First-principles data

## decomposition of adsorbed Ru(C<sub>6</sub>H<sub>6</sub>)(chd) to adsorbed Ru(C<sub>6</sub>H<sub>6</sub>) and adsorbed 1,3-cyclohexadiene on Ru(10-15), chd: 1,3-cyclohexadiene
optB88-vdW//rev-vdW-DF2 results
remark: the same calculation in rev-vdW-DF2 missed its lab check; the barrier may be too low, as DFT didn't follow the whole path; DFT didn't follow the whole path
reaction barrier measured from the adsorbed reactant: 0.22 eV
transition-state energy relative to the gas-phase reactant: -3.57 eV